Computed values

Q: What does HSE06+D3(BJ) give for MgTaI$_{4}$ (space group R-3m)?
A: The formation energy is -0.84 eV per atom.

Task: estimate the GGA-PBEsol result for V$_{2}$Nb$_{2}$CN$_{3}$ (space group Pmm2).
Answer: formation energy -1.01 eV per atom

Q: What does DFT-LDA give for Ta$_{2}$Nb$_{3}$VAsP$_{5}$ (space group Cm)?
A: The density of states within about 0.4 eV of the Fermi level is 0.309 states/eV per atom.

Q: What does GGA-PBEsol give for ordered AlAs$_{0.5}$Sb$_{0.5}$ (space group R3m) (+1% uniaxial strain along [0001])?
A: The calculated band gap is 0.42 eV.

Q: What does HSE give for NbCo$_{3}$ (space group Fmmm)?
A: The net magnetic moment is 1.01 μB per atom.
In the lab, NbCo3 (C15, Fd-3m) shows a saturation moment per atom of 0.128 μB.

Q: What does PET-MAD-S 1.6 (machine-learned potential) give for RaTe$_{3}$ (space group P-42$_{1}$m) (remark: doubtful: it relaxed to a cell whose proportions differ from the given one's by over 8%)?
A: The bulk modulus is 26 GPa.

Task: estimate the HISS+SOC result for Ba2AlIn3O8 (space group P3).
Answer: calculated band gap 3.93 eV

Task: estimate the MACE-MPA-0 (machine-learned potential) result for A15 Ta$_{3}$Au (space group Pm-3n) (+0.5% biaxial strain in the (001) plane).
Answer: energy relative to the unstrained cell 0.831 meV/atom and mean in-plane stress, positive in tension 1.516 GPa